Calculated properties

compound  symmetry  experiment  functional  remark  formation energy [eV/atom]
RuIr3Si8  Cmmm  -  revPBE  doubtful: it includes the strain energy of another functional's geometry  -0.36
MoSi2C3  Imm2  -  SevenNet-l3i5 (machine-learned potential)  -  0.16
Ga3Al2Sb5  Imm2  -  DFT (PBEsol)  -  -0.11
SrCdZnAs2  P3m1  -  DFT (PBE)  doubtful: it includes the strain energy of another functional's geometry  -0.60
cadmium dichloride  R-3m, rhombohedral  formation enthalpy = -93 kcal/mol (291 K)  r²SCAN+D4  doubtful: it includes the strain energy of another functional's geometry  -1.38
SnGe4  Imm2  -  DFT (PBE)  -  0.04
Ga4AlIn3O12  R3  -  DFT (PBEsol)  doubtful: it includes the strain energy of another functional's geometry  -1.95
Al4 As1 P2 Sb1  R3m, rhombohedral  -  PBE+D3(BJ)  doubtful: it includes the strain energy of another functional's geometry  -0.35
Pt1 Se4 Sn1  C2/m, monoclinic  -  PBE+D3(BJ)  -  -0.37
Al1 B2 N3  Cmc2$_1$, orthorhombic  -  DFT (PBEsol)  -  -1.27
Hf2 Mg2 O10 Ti1 Zr1  Cm, monoclinic  -  DFT (PBEsol)  -  -3.31
tantalum(IV) chloride  C2/m, monoclinic  formation enthalpy = -705 kJ/mol, or -1.461 eV/atom (monoclinic, 298 K)  MACE-MPA-0+D3(BJ) (machine-learned potential)  -  -1.52